Calculated properties

[r²SCAN+rVV10] a free-standing (010) film of 6 cation layers cut from monoclinic (P21/c) HfO2, with 2 HCl taken up on each face per 26 Å² cell (remark: not checked against measurements): eff. coordination no., cation layer 1 from the surface, avg. of both faces = 6.8, eff. coordination no., cation layer 2 from the surface, avg. of both faces = 6.8, eff. coordination no., cation layer 3 from the surface, avg. of both faces = 6.7
[r²SCAN+rVV10] freestanding (112)-oriented tetragonal Hf0.5Zr0.5O2 (P42/nmc) thin film with a thickness of 8 cation layers, 3.6 × 3.6 × 5.2 Å cell setting, Hf/Zr ordered in alternate layers, 1 excess O bound as peroxide per 37 Å² of each surface (remark: not checked against measurements): eff. coordination no., cation layer 1 from the surface, avg. of both faces = 5.8, eff. coordination no., cation layer 2 from the surface, avg. of both faces = 6.7, eff. coordination no., cation layer 3 from the surface, avg. of both faces = 7.3, eff. coordination no., cation layer 4 from the surface, avg. of both faces = 6.3
[r²SCAN+rVV10] a free-standing (100) film of 6 cation layers cut from monoclinic (P21/c) ZrO2, with 1 × (3 O replaced by 2 N) on each face per 28 Å² cell (remark: not checked against measurements): eff. coordination no., cation layer 1 from the surface, avg. of both faces = 4.6, eff. coordination no., cation layer 2 from the surface, avg. of both faces = 6.6, eff. coordination no., cation layer 3 from the surface, avg. of both faces = 6.7